crystal & system & theory & remark & result \\
\hline
am-Ga2O3 & O atom (bonded to 3 Ga at 1.85 to 1.90 Å) (the higher in coupling of 2 such), undefected host, quenched structure no. 3 & r²SCAN & such values missed their lab check; a learned potential made the glass & ¹⁷O quadrupolar coupling constant C_Q 5.25 MHz; quadrupolar asymmetry 0.23 \\
monoclinic HfO2 & Pd interstitial (Pd_i) & r²SCAN & this charge state isn't settled & shortest Pd–O separation, defect charge +3 1.99 Å \\
ZrO2:La (6.25 cat%) in the monoclinic P21/c phase with compensating V_O on 1.56% of sites & lattice-matched to the polar phase's (111) plane under +2% biaxial strain, own minimum-energy orientation, cation disorder from a single Zr30La2O63 SQS & r²SCAN & not checked against measurements & pseudocubic lattice parameter, shortest axis 5.028 Å; intermediate pseudocubic lattice constant 5.190 Å; longest pseudocubic axis 5.372 Å \\
low-density a-InGaZnO4 model with ρ = 5.24 g·cm⁻³ & Zn atom (bonded to 4 O; 3.78 Å from the defect) at an O vacancy holding two H (charge +2; as one H on metal and a hydroxyl; the missing O was bonded to 2 Ga and 2 Zn; nearest metals Ga at 1.8 Å, Ga at 1.9 Å, Zn at 2.6 Å, Zn at 3.4 Å and Zn at 3.6 Å) & HSE06 on r2SCAN geometries & such values missed their lab check; a learned potential made the glass; includes a lasting rearrangement of the glass & nuclear quadrupole coupling constant C_Q of ⁶⁷Zn 20.8 MHz \\